Calculated properties

r²SCAN+rVV10 gives an Ag2 Hg1 Se3 Si1 Te1(010) slab in Cm, monoclinic a surface energy per unit area of 0.45 J m-2.
r2SCAN gives an In1 O4 P1(110) slab in Pnma, orthorhombic a surface energy per unit area of 0.75 J m-2.
r2SCAN gives an ordered Hf0.5Ti0.5O2(-111) slab in P-1, triclinic a surface energy per unit area of 1.09 J m-2.
r2SCAN predicts that the (100) surface of LaTaN3 in C2/m (remark: may be polar) has a surface energy per unit area of 0.86 J m-2.
r²SCAN+rVV10 gives a Ba1 Cu2 O2(100) slab in I4_1/amd, tetragonal (remark: may be polar) a surface energy per unit area of 1.01 J m-2.
r2SCAN predicts that the (310) surface of Mn3Pt7 in C2/m has a surface energy per unit area of 1.85 J m-2.
r²SCAN+rVV10 predicts that an ordered CdTe0.2Se0.8(10-11) slab in P3m1, trigonal (remark: perhaps lowered by a distortion) has a surface energy per unit area of 0.47 J m-2.
Experiment gives Mo (Im-3m) a mean surface energy of 1.96 J/m² (solid-vapor, at the melting point). r2SCAN predicts that the (211) surface of Mo in Im-3m has a surface energy per unit area of 3.13 J m-2.
r²SCAN+rVV10 predicts that the (001) surface of CaTi4O9 in P4/n has a surface energy per unit area of 0.63 J m-2.
r²SCAN+rVV10 predicts that the (111) surface plane of dimorphite (As4S3) has a surface energy per unit area of 0.17 J m-2.
r2SCAN gives a Co3 Ga2 Y1(10-10) slab in P6/mmm, hexagonal a surface energy per unit area of 1.67 J m-2.
r²SCAN+rVV10 gives an Al2 Ti1 Zn1(111) slab in P4/mmm, tetragonal a surface energy per unit area of 1.84 J m-2.
r2SCAN predicts that an Al3 Cu1 Sb2 Se2(001) slab in P-4m2, tetragonal (remark: may be polar) has a surface energy per unit area of 0.88 J m-2.
r2SCAN gives the (010) surface of Ta6O in C2/m a surface energy per unit area of 2.32 J m-2.
r2SCAN gives an Au2 La1 Zn3(11-20) slab in P6/mmm, hexagonal a surface energy per unit area of 1.05 J m-2.
r2SCAN predicts that an Ag6 In1(41-50) slab in R-3, rhombohedral has a surface energy per unit area of 0.86 J m-2.